First-principles data

DFT-PBE run on La4InSnSi4 [P4/m] finished: E_form = -0.69 eV/atom
revTPSS run on TiTa5C6 [P-3m1] (remark: doubtful: it includes the strain energy of another functional's geometry) finished: E_form = -0.79 eV/atom
PET-MAD-S 1.6 (machine-learned potential) run on SnGe2S3 [#139] finished: E_form = -0.24 eV/atom
PET-OMat-S (machine-learned potential) run on In4PAs2Sb [#160] finished: E_form = -0.17 eV/atom
DFT-PBE run on CaCuOS [Pmmm] finished: E_form = -1.19 eV/atom
DFT-PBEsol run on RhFe4 [R-3m] finished: E_form = 0.13 eV/atom
MACE-MPA-0 (machine-learned potential) run on LiOsPb2O6 [#225] finished: E_form = -1.35 eV/atom
DFT (LDA) run on NbWSe4 [#65] (remark: doubtful: it includes the strain energy of another functional's geometry) finished: E_form = -0.35 eV/atom